Simulation summary

## potassium thallium bromide K2TlBr3 (No. 71)
r2SCAN shifted to the HSE06 gap+SOC results
photon energy at which the direct absorption coefficient reaches 1 μm⁻¹: 3.96 eV
calculated absorption edge offset above E_g: 0.03 eV
photon energy at which the direct absorption coefficient reaches 10 μm⁻¹: 3.99 eV
direct-transition absorption coefficient α(589 nm): 0.00 per μm
maximum theoretical PV efficiency for a 0.5-micrometer-thick absorber (direct absorption only): 0.0 %

## rubidium sodium holmium fluoride Rb2NaHoF6 (No. 87)
r2SCAN shifted to the HSE06 gap results
remark: 4f levels left out
photon energy at which the direct absorption coefficient reaches 1 μm⁻¹: 9.01 eV
calculated absorption edge offset above E_g: 0.11 eV
photon energy at which the direct absorption coefficient reaches 10 μm⁻¹: 9.85 eV
direct-transition absorption coefficient α(589 nm): 0.00 per μm
maximum theoretical PV efficiency for a 0.5-micrometer-thick absorber (direct absorption only): 0.0 %

## barium strontium magnesium chloride BaSrMgCl6 (No. 163)
r2SCAN+rVV10 shifted to the HSE06 gap results
photon energy at which the direct absorption coefficient reaches 1 μm⁻¹: 6.93 eV
calculated absorption edge offset above E_g: 0.21 eV
photon energy at which the direct absorption coefficient reaches 10 μm⁻¹: 7.39 eV
direct-transition absorption coefficient α(589 nm): 0.00 per μm
maximum theoretical PV efficiency for a 0.5-micrometer-thick absorber (direct absorption only): 0.0 %

## C13H12BrN3O4 (No. 9)
r2SCAN+rVV10 shifted to the HSE06 gap results
photon energy at which the direct absorption coefficient reaches 1 μm⁻¹: 3.67 eV
calculated absorption edge offset above E_g: 0.01 eV
photon energy at which the direct absorption coefficient reaches 10 μm⁻¹: 3.73 eV
direct-transition absorption coefficient α(589 nm): 0.00 per μm
maximum theoretical PV efficiency for a 0.5-micrometer-thick absorber (direct absorption only): 0.6 %

## CsBa2SnS4Cl (No. 140)
r2SCAN+rVV10 shifted to the HSE06 gap results
photon energy at which the direct absorption coefficient reaches 1 μm⁻¹: 3.91 eV
calculated absorption edge offset above E_g: 0.54 eV
photon energy at which the direct absorption coefficient reaches 10 μm⁻¹: 4.16 eV
direct-transition absorption coefficient α(589 nm): 0.00 per μm
maximum theoretical PV efficiency for a 0.5-micrometer-thick absorber (direct absorption only): 0.1 %

## cesium gallium chromium oxide CsGaCr2O8 (No. 12)
r2SCAN shifted to the HSE06 gap results
photon energy at which the direct absorption coefficient reaches 1 μm⁻¹: 3.96 eV
calculated absorption edge offset above E_g: 0.18 eV
photon energy at which the direct absorption coefficient reaches 10 μm⁻¹: 4.04 eV
direct-transition absorption coefficient α(589 nm): 0.00 per μm
maximum theoretical PV efficiency for a 0.5-micrometer-thick absorber (direct absorption only): 0.0 %

## potassium lithium chromium oxide K3LiCr2O8 (No. 164)
r2SCAN shifted to the HSE06 gap results
photon energy at which the direct absorption coefficient reaches 1 μm⁻¹: 4.47 eV
calculated absorption edge offset above E_g: 0.08 eV
photon energy at which the direct absorption coefficient reaches 10 μm⁻¹: 4.56 eV
direct-transition absorption coefficient α(589 nm): 0.00 per μm
maximum theoretical PV efficiency for a 0.5-micrometer-thick absorber (direct absorption only): 0.0 %

## sodium barium gallium sulfide NaBaGaS3 (No. 62)
r2SCAN shifted to the HSE06 gap results
photon energy at which the direct absorption coefficient reaches 1 μm⁻¹: 4.10 eV
calculated absorption edge offset above E_g: 0.54 eV
photon energy at which the direct absorption coefficient reaches 10 μm⁻¹: 4.47 eV
direct-transition absorption coefficient α(589 nm): 0.00 per μm
maximum theoretical PV efficiency for a 0.5-micrometer-thick absorber (direct absorption only): 0.1 %

## rubidium yttrium bismuth sulfide Rb3YBi2S6 (No. 12)
r2SCAN+rVV10 shifted to the HSE06 gap results
photon energy at which the direct absorption coefficient reaches 1 μm⁻¹: 3.26 eV
calculated absorption edge offset above E_g: 0.51 eV
photon energy at which the direct absorption coefficient reaches 10 μm⁻¹: 3.35 eV
direct-transition absorption coefficient α(589 nm): 0.00 per μm
maximum theoretical PV efficiency for a 0.5-micrometer-thick absorber (direct absorption only): 2.4 %

## C10H11FeN4O3S (No. 2)
r2SCAN+rVV10 shifted to the HSE06 gap results
photon energy at which the direct absorption coefficient reaches 1 μm⁻¹: 3.39 eV
calculated absorption edge offset above E_g: 0.00 eV
photon energy at which the direct absorption coefficient reaches 10 μm⁻¹: 3.42 eV
direct-transition absorption coefficient α(589 nm): 0.00 per μm
maximum theoretical PV efficiency for a 0.5-micrometer-thick absorber (direct absorption only): 1.7 %

## VO(AsO4) (No. 62)
r2SCAN shifted to the HSE06 gap results
photon energy at which the direct absorption coefficient reaches 1 μm⁻¹: 3.67 eV
calculated absorption edge offset above E_g: 0.08 eV
photon energy at which the direct absorption coefficient reaches 10 μm⁻¹: 4.12 eV
direct-transition absorption coefficient α(589 nm): 0.00 per μm
maximum theoretical PV efficiency for a 0.5-micrometer-thick absorber (direct absorption only): 0.7 %

## rubidium iron sulfide Rb3FeS3 (No. 64)
r2SCAN+rVV10 shifted to the HSE06 gap results
photon energy at which the direct absorption coefficient reaches 1 μm⁻¹: 2.85 eV
calculated absorption edge offset above E_g: 0.05 eV
photon energy at which the direct absorption coefficient reaches 10 μm⁻¹: 3.18 eV
direct-transition absorption coefficient α(589 nm): 0.00 per μm
maximum theoretical PV efficiency for a 0.5-micrometer-thick absorber (direct absorption only): 6.4 %